C2H6Hg in P2_1/c, #14 / r²SCAN+D3(BJ) (remark: doubtful) / harmonic mean of the directional hole effective masses: 2.131 m0
HfZr2S3Se3 in R3, #146 / r²SCAN+D3(BJ) / harmonic mean of the directional hole effective masses: 0.351 m0